{"formula": "4H-silicon carbide", "sg": "P6₃mc", "case": "W atom occupying a C lattice site, 4H polytype, hexagonal (h) C site, neutral, W relaxed off the site, like an interstitial beside a vacancy", "xc": "r2SCAN + T-matrix", "remark": "not checked against measurements", "lowest resonant phonon-scattering frequency, sharp or broad, from the scattering phase shifts [THz]": 3.8}